Formula  Symmetry  Functional  Remark  Alloy formation enthalpy from the P21 parent compounds GeSiO4 and SnSiO4 [meV/atom]
SnGeSi2O8  P1  DFT-PBEsol  doubtful: the cell and its end members may not have kept one structure  10.20